Simulation summary

## tetragonal PbTiO3 [P4mm], +3.6% biaxial strain in the (100) plane, other dimensions held
MS2 results
remark: doubtful: it includes the strain energy of another functional's geometry
energy difference ΔE with respect to the unstrained lattice: 14.86 meV atom⁻¹